Compound  Space group  Functional  Excess of the least direct gap over the band gap by DD-r2SCANH [eV]
S₂Te  No. 5  DD-r²SCANH with spin-orbit coupling  0.38
HfNaO₈TaW  No. 82  DD-r²SCANH with spin-orbit coupling  0.03
defect chalcopyrite Ga₂HgSe₄  No. 82  DD-r²SCANH with spin-orbit coupling  0.00
double perovskite Ba₂O₆SbSc  -  DD-r²SCANH with spin-orbit coupling  0.06
scheelite-type NaO₄Tc  -  DD-r²SCANH with spin-orbit coupling  0.00
AcNaO₂  No. 15  DD-r²SCANH with spin-orbit coupling  0.18
Ca(HSO₄)₂·H₂O  No. 15  DD-r²SCANH  0.14
Na2ThF6  P321  DD-r²SCANH with spin-orbit coupling  0.11
α-AlCaF₅  -  DD-r²SCANH  0.00
CuFSeSr  No. 129  DD-r²SCANH with spin-orbit coupling  0.00
AlBe₂CuSe₄  No. 7  DD-r²SCANH with spin-orbit coupling  0.00
Br₃Lu  No. 148  DD-r²SCANH with spin-orbit coupling  0.40